formula & method & result \\
\hline
SiC (110) (F$\bar{4}$3m)/CuGaSe$_2$ (110) (I$\bar{4}$2d) interface & r2SCAN+rVV10 with HSE06 band edges & valence-band offset (SiC minus CuGaSe$_2$) -1.15 eV; conduction-band offset (SiC minus CuGaSe$_2$) -0.287 eV \\
ScNiSb (100) (F$\bar{4}$3m)/SrS (100) (Fm$\bar{3}$m) interface & r2SCAN+rVV10 with HSE06 band edges & valence-band offset (ScNiSb minus SrS) 3.17 eV; conduction-band offset (ScNiSb minus SrS) 0.113 eV \\